First-principles data

Calculations on the (021) surface of ZnSO4 (Pnma) with r²SCAN yield a surface energy of 0.54 J/m2. Calculations on Sn5O8 (Pca21) with HSE yield a calculated least direct gap of 0.78 eV.